Calculated properties

| Formula | System | Theory | Remark | Result |
|---|---|---|---|---|
| hexagonal La2O3 with a bare (0001) surface | O atom (bonded to C, and to La of the surface; accepting an H bond from O) of intact adsorbed hexafluoroacetylacetone (enol), surface coverage 0.83 nm⁻² | r²SCAN ΔSCF on r²SCAN+rVV10 geometries | its lab check passed, but had no case like this; a little less sure, as it converged slowly | core-level O 1s binding energy (from the vacuum level of the adsorbate-free surface, calibrated to one measured line) 535.93 eV |
| pristine monoclinic HfO2(001) | surface O atom (bonded to 2 Hf, and to Al of the adsorbate; 0.1 Å above the adsorbate-free surface's top heavy atom) beside intact adsorbed AlMe2Cl, surface coverage 0.95 nm⁻² | HSE06 ΔSCF on r²SCAN+rVV10 geometries | its lab check passed, but had no case like this; the surface is metastable, as it has a lower form; a bond of the surface opens | core-level O 1s binding energy (from the vacuum level of the adsorbate-free surface, calibrated to one measured line) 536.10 eV; core-level O 1s binding-energy shift (relative to the substrate's own line) 0.06 eV |